Simulation summary

| crystal | space group | case | method | remark | result | experiment |
|---|---|---|---|---|---|---|
| orthorhombic mercury zinc telluride (HgZnTe2) | Pna2_1, no. 33 | (010)-oriented surface, 8.9 Å thick | HSEsol | - | electron affinity 3.69 eV | - |
| tetragonal SnS2 (tin disulfide) | I-42d, no. 122 | Sb_Sn center, on 1 of 10 sublattice sites | PBEsol | - | computed widest DOS gap near the Fermi level EF 0.981 eV; computed energy of the lowest unoccupied state relative to the highest occupied state 0.157 eV | SnS2 (P-3m1): band gap = 2.21 eV (single crystal, grown by chemical vapor transport) |
| monoclinic cadmium zinc sulfide (Cd3Zn2S5) | C2, no. 5 | (100)-oriented surface, 4.5 Å thick | LDA | - | electron affinity 4.22 eV | - |
| rhombohedral cobalt platinum nickel silicide (CoPtNiSi3) | R3m, no. 160 | V_Pt^× center, 24 atoms per supercell | PBEsol | - | density of states N(E) averaged over approximately EF ± 0.4 eV 0.515 states/eV per atom | - |
| Ba2Pt6GaAs | R-3m | - | r²SCAN | - | computed energy band gap 0.00 eV | - |
| orthorhombic Zr3Ti3Au2 intermetallic | Pmm2, no. 25 | - | r²SCAN | - | length of lattice vector a 5.306 Å; unit cell dimension b 5.338 Å; lattice constant c 5.292 Å | - |
| Hf6ZrNbN8 | P3m1 | - | PET-OMAD-S (machine-learned potential) | - | E_form -1.84 eV per atom | - |
| RhGa4 | P-421c | (101) surface, 7.9 Å film | BLYP | doubtful: it includes the strain energy of another functional's geometry | surface energy 0.24 J/m² | - |
| trigonal TaSnSSe3 | P3m1, no. 156 | Bi_S center, on 1 of 4 sublattice sites | r²SCAN-L | doubtful: it includes the strain energy of another functional's geometry | energy of substitution 2.27 eV | - |
| Ti3C2O | C2/m | (010) surface, 13.6 Å film | r²SCAN | - | density of states N(E) averaged over approximately EF ± 0.2 eV 0.397 states/eV per atom | - |
| cubic strontium copper oxide (SrCu7O12) | Im-3, no. 204 | Zn_Cu center (4-fold site), on 1 of 14 sublattice sites | r²SCAN | - | length of lattice vector a 7.266 Å; ⟨d⟩ from the doped site to its 4 NNs 1.937 Å; ΔV/V (per-atom volumes) 0.500 % | - |
| hexagonal LaAgPb intermetallic | P6_3mc, no. 186 | - | SOGGA | - | density of states N(E) averaged over approximately EF ± 0.2 eV 0.201 states/eV per atom | - |
| rhombohedral BaRhZn2 intermetallic | R3m, no. 160 | (11-20)-oriented surface, 8.7 Å thick | PBEsol | - | density of states N(E) averaged over approximately EF ± 0.2 eV 0.480 states/eV per atom | - |
| tetragonal zirconium gallium antimonide (Zr4GaSb) | P4/mcc, no. 124 | Hg_Ga center, on 1 of 4 sublattice sites | r²SCAN+SOC | - | density of states N(E) averaged over approximately EF ± 0.4 eV 0.668 states/eV per atom | - |
| monoclinic tin silicide (SnSi9) | Cm, no. 8 | Al_Si center (site 4 of 5), on 1 of 45 sublattice sites | LDA | - | computed energy of the lowest unoccupied state relative to the highest occupied state 0.000 eV | - |
| monoclinic BaPtGa3 intermetallic | C2/c, no. 15 | - | r²SCAN | - | density of states N(E) averaged over approximately EF ± 0.4 eV 0.413 states/eV per atom | - |